Simulation summary

DFT (PBEsol) gives Mg2SnGeO6 in C2/m, no. 12 an atomic volume of 10.0 Å³/atom.
WC predicts that the Ag_Cu defect in Nb5Cu4Si4 in I4/m, no. 87 (sublattice concentration 1/12) has a density of states within about 0.4 eV of the Fermi energy of 0.346 states/eV per atom.
HSE06 hybrid DFT gives Yb2PdIr3 in R-3m, no. 166 (remark: doubtful: it includes the strain energy of another functional's geometry) a formation energy referenced to the Fd-3m phases of YbIr2 and YbPd2 of 20.34 meV per atom.
SG4 gives Ag8Al(0 0 1) in I4/mmm, no. 139 (8.1 Å thin film) (remark: doubtful: the k-mesh, or the interpolation on it, may be too coarse) a density of states within about 0.2 eV of the Fermi energy of 0.377 states/eV per atom.
r2SCAN meta-GGA predicts that the V_La⁰ defect in BaLaNO in Pca2_1, no. 29 (supercell size: 32 atoms, reference: pure elements) has a formation energy of 7.79 eV.
r2SCAN meta-GGA predicts that Li4CuNCl2(1 0 0) in Immm, no. 71 (3.6 Å thin film) has a ⟨d_NN⟩ of 1.964 Å, an extent of the slab's atomic coordinates along the surface normal of 4.880 Å and a minimum interatomic distance of 1.734 Å.
vdW-DF gives WFe4Zn in F-43m a density of states within about 0.4 eV of the Fermi energy of 0.862 states/eV per atom, a spin polarization around the Fermi energy of -5.09 % and a largest on-site spin moment of 1.779 μ_B.
rVV10 gives the Ge_N defect in PNF2 in Cmc2_1, no. 36 (sublattice concentration 1/8) an a-axis lattice constant of 8.478 Å, a lattice constant b of 5.840 Å, a cell length c of 5.138 Å, a ⟨d_NN⟩ (dopant site, 2-fold coordination) of 2.388 Å and a relative change in mean atomic volume of 15.45 %.
DFT (PBEsol) gives BGe5N8 in P1, no. 1 (near configuration) (remark: doubtful: the reference from which the result counts may be unsound) a defect–defect interaction energy (negative if attractive) of 0.082 eV.
r2SCAN meta-GGA gives a sheet of SnGeS2Se2 in P21/m (2 layers) an electron affinity χ of 5.43 eV.
r²SCAN+SOC predicts that LiCu3AgZn4 in Imm2, no. 44 has an atomic volume of 13.2 Å³/atom.
SCAN+rVV10 gives NbVB(1 0 0) in I4/mmm, no. 139 (9.9 Å thin film) (remark: doubtful: it includes the strain energy of another functional's geometry) a surface formation energy of 3.64 J/m².